DFT results

WMo2TaO8 [P2/m] was studied in OFR2, where its density of states within about 0.4 eV of the Fermi level equals 0.434 states/eV per atom.
TiVPb2S8 [P-3m1] (on the lattice of TiVSn2S8) was studied in DFT (r2SCAN), where its net moment equals 0.08 μB per atom.
Within DFT (LDA), ScGaO3 [P63/mmc] is found to have an energy of formation of -2.78 eV per atom.
Co6BSnPb [P4/nmm] was studied in SevenNet-l3i5 (machine-learned potential), where its transverse speed of sound in a polycrystal equals 2.131 km/s and its elastic Debye temperature equals 308.8 K.
Hf4N2O5 [I4cm] was studied in AM05, where its hole mass (harmonic mean over directions) equals 1.670 m_e.
Within DFT (r2SCAN), iron [Fm-3m] (remark: doubtful) is found to have a net moment of 2.85 μB per atom. Measurements on Fe (Im-3m) find a saturation moment per atom of 2.217 μB.
In7Te [Fm-3m] was studied in DFT (r2SCAN), where its energy of formation equals -0.02 eV per atom.
LaLiCdAs2 [P3m1] was studied in DFT-PBEsol, where its volume equals 23.3 Å³ per atom.